Simulation summary

[HSE] rocksalt InP in Fm-3m, +0.8% uniaxial strain along [110]: theoretical VBM–CBM gap = 0.0 eV; vs expt.: unstrained InP (F-43m): band gap 1.34 eV (298 K)
[vdW-DF3-opt2] GeSi10C5 in P3m1, at 16 GPa: theoretical VBM–CBM gap = 0.0 eV
[HSE] monoclinic Cd4HgS3Te2 in Cm: theoretical VBM–CBM gap = 1.0 eV
[HSE12s] triclinic C10H7N3 in P-1, +2.4% biaxial strain in the (010) plane: theoretical VBM–CBM gap = 3.1 eV
[GGA-PBEsol] C11b NbSi2: theoretical VBM–CBM gap = 0.0 eV; vs expt.: NbSi2 (P6222): band gap 0 eV (a metal, no gap)
[HSE] cubic YOH in F-43m: theoretical direct gap E_g,dir = 5.517 eV, directional harmonic mean hole mass ⟨1/m_h*⟩⁻¹ = 1.556 m₀
[r2SCAN+D3(BJ)] hexagonal KAs4N3O6 in P6/mmm: strong-absorption edge at α = 10 × 10⁴ cm⁻¹ = 4.240 eV, R(589 nm) = 11.32 %, index of refraction at 589 nm = 2.014, optical extinction coefficient at a wavelength of 589 nm = 0.000, index of refraction at 193 nm = 2.128, optical extinction coefficient at a wavelength of 193 nm = 0.766
[GGA-PBEsol] RuCu in Pm-3m: ΔE_f = 0.5 eV atom⁻¹